Calculated properties

Compound  Symmetry  Method  Result
YRh2Si2  I4/mmm, #139  DFT (r2SCAN)  density of states within about 0.2 eV of the Fermi energy 0.412 states/eV per atom; direction-averaged Drude plasma frequency 4.277 eV; bare in-plane plasma frequency ωp,ab 3.659 eV; Drude plasma energy ħω_p along the c axis 5.301 eV; product of resistivity and electron mean free path, averaged over directions 15.87 10⁻¹⁶ Ω m²; ρ0λ within the basal plane 19.84 10⁻¹⁶ Ω m²
B2 PdCu  Pm-3m  DFT-LDA  density of states within about 0.2 eV of the Fermi energy 0.711 states/eV per atom; mean carrier speed at the Fermi energy 3.687 10⁵ m/s; direction-averaged Drude plasma frequency 5.980 eV; product of resistivity and electron mean free path, averaged over directions 8.587 10⁻¹⁶ Ω m²; Voigt–Reuss–Hill shear modulus 61.77 GPa; modulus of elasticity (Hill average) 168.7 GPa